First-principles data

AgMnZnAsTe4 (space group I-4) by PET-OMat-S (machine-learned potential) → bulk modulus 39 GPa
Nb3Ta2Mo4 (space group P-3m1) by DFT-PBEsol (remark: without LO-TO splitting) → top optical phonon 247 cm⁻¹
Na2LiCoH6 (space group Fm-3m) by DFT-PBEsol → lowest optical phonon at the zone centre (negative if imaginary) 182.1 cm⁻¹
ZrTaGaC (space group P-3m1), P-3m1 order with 0% unlike pairs by TASK → density of states within about 0.4 eV of the Fermi level 0.312 states/eV per atom
Ba2SnI6 (space group R-3m) by DFT-r2SCAN (remark: doubtful: it includes the strain energy of another functional's geometry) → energy of formation -1.66 eV per atom
Ni3Sb (space group Pm-3m) by vdW-DF-cx → energy of formation -0.06 eV per atom [measured: Ni3Sb (δ, Pmmn): formation enthalpy -75.3 kJ/mol]
Ta2WMoSe8 (space group P-6m2), -0.8% uniaxial strain along [11-20] by rev-vdW-DF2 → density of states within about 0.4 eV of the Fermi level 0.381 states/eV per atom, energy relative to the unstrained cell 0.721 meV/atom, uniaxial stress, positive in tension -1.254 GPa
AuAlTi2O6 (space group P4/mmm), at 12 GPa by MACE-MPA-0 (machine-learned potential) → volume 10.4 Å³ per atom